First-principles data

Compound	Symmetry	System	Method	Result
B5P2AsBiSb	P1	-	DFT (PBEsol)	polycrystalline longitudinal sound velocity 6.871 km s⁻¹; polycrystalline shear wave velocity 4.366 km s⁻¹; elastic-constant Debye temperature TD 586.1 K
SrCa3Cd4P6	Cm	-	DFT (r2SCAN)	E_f -0.8 eV/atom
SrPd2SnAs	Cmme	-	hybrid DFT (HSE06)	N(E) within ~0.4 eV of EF 0.381 states/eV per atom
ZrPbO4	I41md	(110) slab, 7.4 Å film	MACE-MPA-0+D3(BJ) (machine-learned potential)	surface formation energy 1.1 J m-2
PdAu2Sn4	C2/m	-	DFT (r2SCAN)	E_f -0.2 eV/atom
Cd5HgSe3Te3	P3m1	S_Se defect (site 1 of 3), 1 in 9	hybrid DFT (HSE06)	calculated largest energy gap near the Fermi level 0.636 eV; calculated energy gap between occupied and unoccupied states 0.636 eV
LaTiAlGe2	I-4m2	V_Ti[0] defect, 25-atom cell	r2SCAN+SOC	N(E) within ~0.4 eV of EF 0.602 states/eV per atom
Cd5S3Te2	R3m	(11-20) surface, 8.6 Å film	hybrid DFT (HSE06)	calculated minimum direct band gap 2.188 eV